Calculations on CdMnSe2 (space group Cm) with r2SCAN (remark: doubtful) yield a harmonic mean of the directional hole effective masses of 0.456 m0.